Crystal & Symmetry & Case & Method & Remark & Electron effective mass [m0] \\
\hline
Mg₂Cd₄Se₅Te & Cm & - & DFT (PBEsol) & - & 0.09 \\
Sn₂PtS₅Se & Cm & - & revTPSS & - & 0.75 \\
Rb₂K₂AuBr₂Cl & P2/m & - & DFT-LDA & - & 0.67 \\
CrAlF₆ & R3̄ & - & DFT-LDA & - & 2.59 \\
KRb₃Cd₂Cl₄Br₄ & Amm2 & - & DFT (r2SCAN) & - & 0.46 \\
Ca₂MgTe₂S & Immm & - & DFT (r2SCAN) & doubtful & 0.41 \\
HgGaTeI & P3m1 & 2D slab, number of layers: 2 & HSEsol & - & 0.13 \\
SrCaTi2O6 & I-42m & - & DFT (PBEsol) & doubtful & 0.82 \\
CsRbSr₂Cl₆ & Cmmm & - & DFT (r2SCAN) & - & 0.43 \\
ZnHgSSe & Cc & - & WC & doubtful: the gap is so narrow that the bands may be inverted & 0.03 \\
ZnSnWO₆ & P3̄1c & - & mTASK & - & 1.22 \\
ScIn₃S₆ & P2₁/m & - & DFT (PBEsol) & - & 0.18 \\
Cd₂Zn₃S₄Se & I4̄m2 & - & AM05 & - & 0.14 \\
FrNa₂P & Pmmn & - & mBEEF & - & 0.15 \\
Al₅P₂AsSb₂ & Imm2 & - & DFT (r2SCAN) & - & 0.34 \\
Al₂Se₅ & C2/m & 2D slab, number of layers: 4 & TASK & doubtful: the result may have an error that comes from the set-up or the analysis & 0.34 \\